DFT results

At the r2SCAN+rVV10 level, polar orthorhombic HfO<sub>2</sub> (space group Pca2_1) with 3.12% of the cations replaced by Ca and 3.12% by Mo (stress-free cell, one SQS of composition Hf<sub>30</sub>CaMoO<sub>64</sub>, uniform +P to -P reversal, polar ↔ spacer layers) (remark: not checked against measurements) shows an energy of the reversed state relative to the start, with the dopants left in place of 0.7 meV per formula unit and a spontaneous polarization (half the charge switched along c) of 53.5 μC/cm².

At the harmonic transition-state theory on r2SCAN+rVV10//rev-vdW-DF2 level, the bond scission of adsorbed CH<sub>4</sub> that gives CH<sub>3</sub>* and H* on rhodium (100) (remark: the same calculation in rev-vdW-DF2 missed its lab check on barriers) shows a log10 of the forward rate constant in s⁻¹ (200 °C) of 7.8, a log10 of the forward rate constant in s⁻¹ (300 °C) of 8.3, a log10 of the forward rate constant in s⁻¹ (400 °C) of 8.7, a log10 of the backward rate constant in s⁻¹ (300 °C, per site at unit coverages) of 7.5 and a log10 of the reaction probability per collision from the gas (300 °C) of -2.2.